Simulation summary

Compound	Symmetry	Case	Method	Remark	Result
MgF2 (110)	-	reaction Mg(CH3)* + F* + Al(CH3)3(g) → Mg(CH3)2* + AlF(CH3)2(g) at a top Mg atom (originally bonded to 5 F), 1.58 nm² cell	RPBE//r²SCAN+rVV10	not checked against measurements; a state may be metastable	reaction energy ΔE for taking up the ligand 1.70 eV
wurtzite gallium nitride	-	substitutional cadmium on the gallium site (CdGa), charge -1	r²SCAN + T-matrix	not checked against measurements; the defect's scattering is probably a little low; a weak resonance can come from the cell's size	resonance frequency for phonon scattering 3.1 THz
(110) face of germanium capped with hydrogen atoms	-	reaction SnCl4(g) + H* → SnCl3* + HCl(g) (exchange with a surface group; the two bonds swap partners) at a surface Ge atom, 1.36 nm² cell	HSE06-D3(BJ)//r²SCAN+rVV10 with a ωB97M-V cluster correction	not checked against measurements	activation energy with respect to the adsorbed reactant 1.89 eV; energy of the transition state above the separated reactants 1.43 eV; activation energy of the reverse reaction starting from the adsorbed products 2.12 eV; overall activation energy, largest rise from any state to a later one, with desorption included 1.89 eV
thermal ALD of Ru on Ru(0001) from Ru(acac)2(CO)2, then SiH4	-	doses: 10 Pa for 2 s then 100 Pa for 10 s, with 5 s purges, acac: acetylacetonate	a mean-field microkinetic model on RPBE//rev-vdW-DF2 (worse than guessing on published processes)	this model missed its lab check; the model has no sink for the precursor's carbon, so any that stays limits growth; no growth of Ru, with solid Ru2Si3 favoured; that may be false, as this functional puts deposition too far uphill	net Ru atom uptake per ALD cycle at 100 °C 0.00 atoms/nm²; net Ru atom uptake per ALD cycle at 200 °C 0.00 atoms/nm²; net Ru atom uptake per ALD cycle at 300 °C 0.00 atoms/nm²; net Ru atom uptake per ALD cycle at 400 °C 0.00 atoms/nm²
Hf0.5Zr0.5O2 with the monoclinic P21/c structure, Lu acceptors on 6.25% of the cation sublattice, O-site vacancies (1.56%) providing charge compensation	-	clamped to the polar phase's (001) plane at +2% biaxial strain, in its own lowest orientation, one quasi-random Hf15Zr15Lu2O63 cell	r²SCAN+rVV10	-	V per cation 35.06 Å³; average in-plane stress (positive = tensile, negative = compressive) 0.1 GPa
gaseous IrCl(CO)2⁺	-	doublet, cation of: dicarbonylchloroiridium	ωB97X-D3(BJ)	-	Ir–Cl distance 2.179 Å; center-to-ligand d_min(Ir–C) 1.849 Å; longest Ir–C distance from the central atom to a ligand 1.962 Å; C–Ir–C angle 89 degrees; minimum C-Ir-Cl angle 103 degrees; widest C–Ir–Cl angle 157 degrees
amorphous In-Ga-Zn-O (In:Ga:Zn = 3:1:2)	-	O atom (bonded to 2 In and 1 Ga; 3.78 Å from the defect) at interstitial H (charge -1; as H on metal; nearest metals In at 1.8 Å, Ga at 2.2 Å, Zn at 2.3 Å, In at 3.1 Å and In at 3.3 Å)	r2SCAN	such values missed their lab check; a learned potential made the glass; usually not the lowest form at this charge	¹⁷O quadrupolar coupling constant C_Q 4.65 MHz; electric-field-gradient (EFG) asymmetry η 0.35
fully strained (unrelaxed in-plane) epitaxial V layer on Ru(0001)	-	-	rev-vdW-DF2	the same calculation in r2SCAN+rVV10 missed its lab check on wetting; the program warned about an electronic state	Eb(1 ML) = (E_slab + N E_atom − EML/slab)/N 5.49 eV
Si(100)(2×1)-Cl, one Cl atop each dimer atom	-	etch step (*Ge)SiCl3 + *Ge-Cl → *Ge-*Ge + SiCl4(g) (SiCl4 leaving, with a neighbour's Cl; once the site has reacted with 2 Cl2; Ge in place of three of the site's Si neighbours), 1.18 nm² cell	HSE06-D3(BJ)//r²SCAN+rVV10	r2SCAN+rVV10 missed its lab check on barriers; includes the strain of a crowded layer	barrier height 0.46 eV
CH3F adsorbed on the Si-terminated (10-11) surface of hexagonal MoSi2	-	-	optB88-vdW//rev-vdW-DF2	the same calculation in rev-vdW-DF2 missed its lab check on binding energies	ΔG_ads (harmonic approximation, 200 °C, 10 Pa) 0.69 eV; ΔG_ads (harmonic approximation, 300 °C, 10 Pa) 0.88 eV; ΔG_ads (harmonic approximation, 400 °C, 10 Pa) 1.06 eV
anatase-type TiO2	-	(001) film at -1% biaxial strain, space group I41/amd, the ideal anatase cell's axes a ≤ b, single domain at 0 K and fixed strain	r²SCAN+rVV10 with PBEsol's Born charges and ε∞	this method missed its lab check	average static dielectric constant 40.7; out-of-plane static dielectric constant 27.8; static dielectric constant ε0 in the a direction 47.2; static relative permittivity along the b axis 47.2; static dielectric constant along c 27.8
amorphous In-Ga-Zn-O (In:Ga:Zn = 4:2:3)	-	O atom (bonded to 3 In; 3.92 Å from the defect) at an O vacancy holding one H (charge +1; as H on metal; the missing O was bonded to 3 In; nearest metals In at 2.0 Å, In at 2.2 Å, In at 2.2 Å, Ga at 3.0 Å and Zn at 3.1 Å)	r2SCAN	such values missed their lab check; a learned potential made the glass	¹⁷O quadrupolar coupling constant C_Q 6.19 MHz; electric-field-gradient (EFG) asymmetry η 0.28
pair of neutral Xe and Ir atoms in vacuum	-	lowest electronic state found, relative to the separate atoms	scalar-relativistic PBE0	not checked against measurements; lacks spin-orbit coupling, which matters here	interaction energy ΔE_int at 2 Å 3.290 eV; interaction energy ΔE_int at 2.2 Å 0.880 eV; interaction energy ΔE_int at 2.4 Å 0.232 eV; interaction energy ΔE_int at 2.6 Å 0.131 eV; interaction energy ΔE_int at 2.8 Å -0.057 eV
quartz (silica)	P3221	oxygen–oxygen defect pair (O_i–O_i), charge 0, spin 1, about C1 symmetry, nucleus: Si with 4 O at 1.60 to 1.62 Å, 2.82 Å from the atom with the most spin	PBEsol on HSE06 geometries	-	N↑ − N↓ in the atom's Voronoi cell 0.001 electrons
TiCl4(g) + 4 SiH3CH3(g) → TiSi2(s) + 2 SiCl2(g) + 4 H2(g) + 4 CH4(g)	-	-	ωB97M-V with measured sublimation enthalpies and rev-vdW-DF2's formation energy of the solid	this method missed its lab check	enthalpy of reaction at 298 K 0.67 eV
H-transfer step from adsorbed CH2CH to the Mo(321) surface, CH2CH* → CH2C* + H*	-	-	rev-vdW-DF2	this method missed its lab check	activation barrier relative to the adsorbed reactant 0.39 eV
an isolated pair of neutral F and Rb atoms	-	lowest electronic state found, head-on collision, by centre-of-mass energy	scalar-relativistic MP2	not checked against measurements	apsis of the collision at 1000 eV 0.4397 Å; apsis of the collision at 3000 eV 0.287 Å
an extra Cu atom in organosilicate glass (SiCOH) with one methyl group to three Si	-	charge +1, mean over cells' lowest sites	r2SCAN	the glass is a bond-switching model	QTAIM charge of Cu 0.72 e; total spin moment of the cell 0 μ_B
gas-phase oxidative addition of H2O to Co(CO)2(NO) to form CoH(OH)(CO)2(NO)	-	-	PBE0-D3(BJ)//ωB97X-D3(BJ)	the same calculation in ωB97M-V missed its lab check on activation energies; spin-contaminated	Δ‡H at 298 K (singlet PES, referenced to separated reactants) 144.2 kJ mol⁻¹
amorphous Si3N4 with 4.3 NH2 and 4.3 NH per nm²	-	reaction [C2F3O2]* + Ru(tmm)(CO)3 → [C2F3O2]Ru(tmm)(CO)2* + CO (Ru(tmm)(CO)3 = tricarbonyl(trimethylenemethane)ruthenium) at a full inhibitor layer of CF3COOH (bound by CF3COOH + NH2* → C2O2F3* + NH3; 3.4 per nm²), less one molecule per cell,, 1.16 nm² cell	rev-vdW-DF2//r²SCAN+rVV10	not checked against measurements; an unconfirmed saddle; its edge-sharing tetrahedra may be unusually reactive; one patch of a glass that a learned potential made; the slab has a lower form	saddle-point energy relative to the isolated reactants 1.26 eV; energy barrier with respect to the adsorbed state 1.86 eV
pair of neutral Ca and Ta atoms in vacuum	-	lowest electronic state found, spin-unrestricted	scalar-relativistic PBE0	unlike r2SCAN's	net unpaired electron count at an internuclear distance of 1.8 Å 1
polar o-ZrO2 with 6.25% of the cations replaced by Gd and 1.56% of the O sites left vacant as compensation	-	clamped to the polar phase's (001) plane at -2% biaxial strain, in its own lowest orientation, one quasi-random Zr30Gd2O63 cell	HSE06 on r²SCAN+rVV10 geometries	not checked against measurements; 4f levels left out	HOMO offset relative to the polar Pca2_1 film, with levels aligned at the anions -0.07 eV; E_CBM − E_CBM(polar Pca21 film), aligned at the anions -0.17 eV
reaction CuCl* + Al* → AlCl* + Cu* on Al-terminated θ-CuAl2(001)	-	-	RPBE//rev-vdW-DF2	the saddle is only one stage's, and another may be higher; DFT didn't follow the whole path	Ea relative to separately adsorbed reactants 0.54 eV
gas-phase dissociation InMe2(NHMe)⁻ → InMe(NHMe)⁻ + CH3	-	-	ωB97M-V//ωB97X-D3(BJ)	not checked against measurements	fragmentation energy at 0 K 1.43 eV